Computed values

pristine TiN(100), reaction [C3H4F3S]* + Ru(tmm)(CO)3 → [C3H4F3S]Ru(tmm)(CO)2* + CO (Ru(tmm)(CO)3 = tricarbonyl(trimethylenemethane)ruthenium) at a full inhibitor layer of CF3C2H4SH (bound by CF3C2H4SH → C3H4SF3* + ½ H2; 5.6 per nm²), 1.78 nm² cell, gas at 10 Pa | transition-state theory on optB88-vdW//r²SCAN+rVV10 (remark: not checked against measurements; from a constrained structure, not a true saddle; the final products' energy is unknown; with estimated vibrations) | lg(r<sub>net</sub> / s⁻¹) per site, competing pathways excluded, T = 150 °C -95.3 | lg(r<sub>net</sub> / s⁻¹) per site, competing pathways excluded, T = 250 °C -77.5 | lg(r<sub>net</sub> / s⁻¹) per site, competing pathways excluded, T = 350 °C -65.5
amorphous SiO<sub>2</sub> with 4.1×10¹⁴ OH/cm², reaction O-H* + HfCp(NMe2)3 → O-Hf(C5H5)(NMe2)2* + HNMe2 (HfCp(NMe2)3 = (cyclopentadienyl)tris(dimethylamido)hafnium) at a full inhibitor layer of octylphosphonic acid (bound by OctPO3H2 + OH* → PC8H18O3* + H2O; 4.1 per nm²), less one molecule per cell,, 1.45 nm² cell | r²SCAN+rVV10 (remark: not checked against measurements; one patch of a glass that a learned potential made; the reference layer relaxed to a lower form; the slab has a lower form) | ΔE<sub>r</sub> for forming the adsorbed products from the non-interacting reactants 0.28 eV | overall reaction energy, separated reactants to separated products -0.29 eV
amorphous HfO<sub>2</sub> with 6.7×10¹⁴ OH/cm², reaction O-H* + MoCp2H2 → O-MoH2(C5H5)* + CpH (MoCp2H2 = bis(cyclopentadienyl)dihydridomolybdenum), 1.19 nm² cell, gas at 10 Pa | transition-state theory on HSE06-D3(BJ)//r²SCAN+rVV10 (remark: r2SCAN+rVV10 missed its lab check on sticking probabilities; one patch of a glass that a learned potential made) | log10 of the forward rate constant from the adsorbed state (s⁻¹) at 250 °C -9.8
Ru(0001) (clean surface), RuO4 adsorbed on a full inhibitor layer of butyltrihydroxysilane (bound by Si(nBu)(OH)3 → SiC4H11O3* + ½ H2; 5.1 per nm²), 1.57 nm² cell, gas at 10 Pa | transition-state theory on r²SCAN+rVV10 (remark: not checked against measurements; the adsorbed precursor is ionized, so this holds only at about one per cell; with estimated vibrations) | log10 of the equilibrium site occupancy (fraction of sites) by the intact molecule at 250 °C, neglecting reactions -2.6
Cu(111) (clean surface), reaction [C6H5O]* + HfCl4 → Cl* + [C6H5O]HfCl3 at a full inhibitor layer of phenol (bound by phenol → C6H5O* + ½ H2; 4.7 per nm²), less one molecule per cell,, 1.48 nm² cell | optB88-vdW//r²SCAN+rVV10 (remark: not checked against measurements) | overall reaction energy, separated reactants to separated products -0.37 eV
bare W(110), reaction Hf(OiPr)4 → Hf(OiPr)3* + OiPr* (Hf(OiPr)4 = tetraisopropoxohafnium) at a full inhibitor layer of butanethiol (bound by BuSH → C4H9S* + ½ H2; 6.1 per nm²), less one molecule per cell,, 1.48 nm² cell, gas at 10 Pa | transition-state theory on optB88-vdW//r²SCAN+rVV10 (remark: not checked against measurements; from a constrained structure, not a true saddle; the final products' energy is unknown; the reference layer relaxed to a lower form; with estimated vibrations) | lg(r<sub>net</sub> / s⁻¹) per site, competing pathways excluded, T = 150 °C -60.4 | lg(r<sub>net</sub> / s⁻¹) per site, competing pathways excluded, T = 250 °C -49.9 | lg(r<sub>net</sub> / s⁻¹) per site, competing pathways excluded, T = 350 °C -42.8